First-principles data

With r2SCAN, we obtain for tetragonal CaIn2Si2 (No. 99) (uniaxial [001] strain of +1%) a density of states within about 0.2 eV of the Fermi level of 0.140 states/eV per atom.
Calculations on tetragonal CsNiFeAs2 (No. 119) with PBE yield a density of 5.901 g/cm³, a mean distance to the nearest neighbour of 2.600 Å, a lattice constant a of 3.840 Å, a lattice constant c of 15.16 Å and a mean distance from the Cs site to its 20 nearest neighbours of 3.935 Å.